First-principles data

formula & symmetry & system & theory & energy relative to the R3m order with 43% unlike pairs [meV/atom] \\
\hline
Hg3Zn4Te7 & R3m & R3m order with 14% unlike pairs & PET-OMat-S (machine-learned potential) & -0.205 \\